formula  symmetry  case  theory  remark  result
Ba2Ca2SeSTe2  Pm  1 + 1 superlattice  GGA-PBEsol  -  hole mass (harmonic mean over directions) 0.402 m_e
IrRhGe2  Pmc21  superlattice period 1 + 1  HSE  doubtful: it relaxed to a cell whose proportions differ from the given one's by over 8%  volume 15 Å³/atom
ordered Sc0.25Ga0.25In0.25Al0.25N  P1  superlattice period 2 + 2  r²SCAN  -  median energy of the optical transitions 6.827 eV
ZnSnO3  -  2D sheet, bilayer, 180° twist, O above subsurface O  LDA  -  binding energy of the two layers 0.446 J/m²